[r²SCAN] Cu2NiAl [Pmmn]: E_f = -0.28 eV atom⁻¹
[r²SCAN] GaLaOS₂ [Pca2₁, orthorhombic]: volume = 20.2 Å3/atom
[r²SCAN + spin-orbit coupling] AlBiBaO₄ [P2₁/m, monoclinic]: spin splitting of the valence band = 0.00 meV, valence-band spin-splitting constant = 0.00 eV Å, conduction band spin-splitting energy = 0.00 meV, CB spin-splitting coefficient α = 0.00 eV Å
[r²SCAN] PtNbSi [P6̄2m, hexagonal]: calculated fundamental gap including spin–orbit effects = 0.00 eV
[r²SCAN] Pd₃Rh₂Ti₃ [P6̄2m, hexagonal]: Ti 3d orbital occupancy per atom = 2.7, occupied Ti 3d band center relative to the Fermi level = -2.37 eV, Rh 4d orbital occupancy per atom = 8.3, occupied Rh 4d band center relative to the Fermi level = -3.22 eV, Pd 4d orbital occupancy per atom = 9.3, occupied Pd 4d band center relative to the Fermi level = -3.18 eV
[r²SCAN] Hf2Zn2In [P4/mbm]: absorption cross section per particle volume (C_abs/V) for a small sphere immersed in water, 400 to 700 nm = 14 μm²/μm³, absorption cross section per particle volume (C_abs/V) for a small sphere immersed in water, 700 to 1350 nm = 4.8 μm²/μm³
[r²SCAN+rVV10] CuC12N4H8Br2 [P-1]: valence-band hole effective mass at an angle of 3° to a = 8.2 m₀, hole effective mass at 8° from the normal to the ac plane = 24 m₀
[r²SCAN] Ga₂WHf₂ [P4/mbm, tetragonal]: EFG tensor eigenvalue Vzz for Hf = -5.85 ×10²¹ V/m², electric field gradient asymmetry η at the hafnium nucleus = 0.27, Hf NQCC (absolute value) = 477 MHz, maximum hafnium nuclear quadrupole resonance (NQR) frequency = 101 MHz, EFG tensor eigenvalue Vzz for W = 18.5 ×10²¹ V/m², electric field gradient asymmetry η at the tungsten nucleus = 0.00
[r²SCAN] Rh₄MgCa₂Ge₃ [P4̄m2, tetragonal]: absorption cross section per particle volume (C_abs/V) for a small sphere immersed in water, 400 to 700 nm = 20 μm²/μm³, absorption cross section per particle volume (C_abs/V) for a small sphere immersed in water, 700 to 1350 nm = 5.1 μm²/μm³
[HSE06] MgNiCo5O12 [P1]: maximum magnitude of the atomic-sphere moment μ(Co) = 1.02 Bohr magnetons
[r²SCAN] Al₄Ba₇Ge₉ [Fmm2, orthorhombic]: Fermi-level DOS projected onto Ba 5d orbitals (per eV per Ba atom) = 0.50, Fermi-level DOS projected onto Al 3p orbitals (per eV per Al atom) = 0.21, Fermi-level DOS projected onto Ge 4s orbitals (per eV per Ge atom) = 0.039, Fermi-level DOS projected onto Ge 4p orbitals (per eV per Ge atom) = 0.23
[r²SCAN + spin-orbit coupling] TlRb₅Cl₆ [C2/m, monoclinic]: spin splitting of the valence band = 0.00 meV, valence-band spin-splitting constant = 0.00 eV Å, conduction band spin-splitting energy = 0.00 meV, CB spin-splitting coefficient α = 0.00 eV Å